With PET-OMat-S (machine-learned potential), we obtain for MgCdSi2SbP3 [P1] a compression modulus of 63 GPa.

With Stillinger-Weber (force field), we obtain for Cd3HgSeS2Te [#8] a compression modulus of 54 GPa.

With PET-MAD-S 1.6 (machine-learned potential), we obtain for HfZrCS [#186] a compression modulus of 155 GPa.

With GGA-PBEsol, we obtain for CoPdZn2N [#123] a compression modulus of 164 GPa.

With SevenNet-0+D3(BJ) (machine-learned potential), we obtain for YScCu2O2Te2 [#99] a compression modulus of 81 GPa.

Calculations on Hg8S7Se [P3m1] with PET-MAD-S 1.6 (machine-learned potential) yield a compression modulus of 53 GPa.

Calculations on TaRu2Si [#123] with GGA-PBEsol yield a compression modulus of 279 GPa.

Calculations on FrTl2NbSeS3 [#8] with GGA-PBEsol yield a compression modulus of 13 GPa.